Simulation summary

YZr5N6(010) surface [C2/m], 9.7 Å thick film | HSE06 hybrid DFT | calculated energy band gap 0.00 eV
SnTe2 (tin ditelluride) [P-3m1] | HISS | calculated energy band gap 0.00 eV
MgHfPtPd(110) surface [F-43m], 9.1 Å thick film | HISS | calculated energy band gap 0.00 eV
MgRuO4(001) surface [P2_1/c], 5.0 Å thick film | r2SCAN meta-GGA | calculated energy band gap 0.31 eV
SiTe [R-3m] | HSE06 hybrid DFT | calculated energy band gap 0.00 eV [observed: SiTe (amorphous): optical gap = 1.24 eV (mobility edge to mobility edge transition, pump-probe reflectivity)]
LaRh2P2 [I4/mmm] | HISS | calculated energy band gap 0.00 eV
Ba3ScAlBi4 [Cm] | r2SCAN meta-GGA | calculated energy band gap 0.37 eV
Fr3OI(10-10) surface [P6_3/mmc], 7.0 Å thick film | DFT (PBEsol) | calculated energy band gap 1.61 eV
CsRbH2Br4 [I422] | HSE06 hybrid DFT | calculated energy band gap 5.57 eV
IrIn2, slab cut parallel to the (110) plane, approximately 9 Å thick, with Sn on the outermost In sites | rMS-RPBEl | calculated energy band gap 0.00 eV
Au5Zn2Ga2, slab cut parallel to the (001) plane, ~10 Å thick, indexed on the ordered crystal's axes | DFT (PBEsol) | calculated energy band gap 0.00 eV
NiAu4Ag [P4/mmm] | HSEsol | calculated energy band gap 0.00 eV
ordered Ti0.5Zr0.5S2 [C2/c] | GLLB-SC | calculated energy band gap 1.21 eV
ZrTiAg, slab cut parallel to the (100) plane, approximately 9 Å thick | r2SCAN meta-GGA | calculated energy band gap 0.00 eV
USb2O6 [C2/m], two-dimensional structure, 1L | HISS | calculated energy band gap 4.57 eV
Nb4PdPt3Ge4 [Pm] | HSEsol | calculated energy band gap 0.00 eV